Computed values

crystal, system, method, remark, result
gaseous ReI5⁺, "quartet, rearranged, cation of: rhenium pentaiodide", ωB97X-D3(BJ), a ground state's spin is unsure, zero-point energy 0.100 eV; harmonic wavenumber of the lowest-frequency vibration 30 cm^-1; highest harmonic frequency ω_max 266 cm^-1
gaseous ReCl3, name: rhenium trichloride, ωB97X-D3(BJ), -, zero-point energy 0.091 eV
gaseous HNC, name: hydrogen isocyanide, ωB97X-D3(BJ), -, zero-point energy 0.431 eV
gaseous SiH(NHtBu)2⁻, "singlet, anion of: bis(tert-butylamido)hydridosilicon", ωB97X-D3(BJ), -, zero-point energy 7.752 eV
gaseous SiMe2(SMe), name: (methanethiolato)dimethylsilicon, ωB97X-D3(BJ), -, zero-point energy 3.093 eV
gaseous Zr(NMe2)2⁻, "doublet, anion of: bis(dimethylamido)zirconium", ωB97X-D3(BJ), -, zero-point energy 4.395 eV
gaseous AlF3(C2H4)⁺, "doublet, in loosely held pieces, cation of: (ethylene)trifluoroaluminium", ωB97X-D3(BJ), -, zero-point energy 1.620 eV
gaseous SiH2Et⁺, "singlet, cation of: ethyldihydridosilicon", ωB97X-D3(BJ), -, zero-point energy 2.229 eV
gaseous HfCl(OH)3, name: chlorotrihydroxohafnium, ωB97X-D3(BJ), -, zero-point energy 1.030 eV; harmonic wavenumber of the lowest-frequency vibration 103 cm^-1; highest harmonic frequency ω_max 4035 cm^-1
gaseous W(C2H4)(CO)5, name: pentacarbonyl(ethylene)tungsten, ωB97X-D3(BJ), -, zero-point energy 2.616 eV
gaseous CHFCl2⁻, "doublet, in loosely held pieces, anion of: dichlorofluoromethane", ωB97X-D3(BJ), -, zero-point energy 0.487 eV; harmonic wavenumber of the lowest-frequency vibration 61 cm^-1; highest harmonic frequency ω_max 2921 cm^-1
gaseous YI⁻, "doublet, anion of: yttrium monoiodide", ωB97X-D3(BJ), -, zero-point energy 0.011 eV; harmonic vibrational frequency 180 cm^-1
gaseous SiCl3(O2CH), name: trichloro(formato)silane, ωB97X-D3(BJ), -, zero-point energy 0.828 eV; harmonic wavenumber of the lowest-frequency vibration 76 cm^-1; highest harmonic frequency ω_max 3098 cm^-1
gaseous ReO2⁺, "triplet, cation of: rhenium dioxide", ωB97X-D3(BJ), a ground state's spin is unsure, zero-point energy 0.158 eV
gaseous BCl3(PH3), name: trichloro(phosphine)boron, ωB97X-D3(BJ), -, zero-point energy 0.988 eV; harmonic wavenumber of the lowest-frequency vibration 120 cm^-1; highest harmonic frequency ω_max 2564 cm^-1
gaseous SnPhCl3, name: trichloro(phenyl)tin, ωB97X-D3(BJ), -, zero-point energy 2.594 eV
gaseous ZnCl(OAc)⁻, "doublet, anion of: (acetato)chlorozinc", ωB97X-D3(BJ), -, zero-point energy 1.402 eV
gaseous ZnH(NiPr2)⁻, "doublet, anion of: (diisopropylamido)hydridozinc", ωB97X-D3(BJ), the ion is at best metastable, zero-point energy 5.400 eV
gaseous GeHMeCl2⁻, "doublet, anion of: dichloro(methyl)germane", ωB97X-D3(BJ), -, zero-point energy 1.246 eV; harmonic wavenumber of the lowest-frequency vibration 96 cm^-1; highest harmonic frequency ω_max 3163 cm^-1
gaseous Nb(NMe2)⁻, "quartet, anion of: (dimethylamido)niobium", ωB97X-D3(BJ), -, zero-point energy 2.193 eV
gaseous BiPh3⁺, "doublet, cation of: triphenylbismuth", ωB97X-D3(BJ), -, zero-point energy 7.451 eV
gaseous Y(MeCp)⁻, "doublet, anion of: (methylcyclopentadienyl)yttrium", ωB97X-D3(BJ), -, zero-point energy 2.990 eV
gaseous GaH⁻, "doublet, anion of: gallium monohydride", ωB97X-D3(BJ), more diffuse functions might bind the anion more, zero-point energy 0.088 eV; harmonic vibrational frequency 1418 cm^-1
gaseous P(SiH3)⁺, "doublet, rearranged, cation of: (silyl)phosphorus", ωB97X-D3(BJ), -, zero-point energy 0.657 eV; harmonic wavenumber of the lowest-frequency vibration 111 cm^-1; highest harmonic frequency ω_max 2439 cm^-1